Computed values

| Compound | Space group | Theory | Resistivity–mean free path product along the worst axis [×10⁻¹⁶ Ω m²] |
|---|---|---|---|
| MgHfIr2 | P4/mmm | r2SCAN | 308 |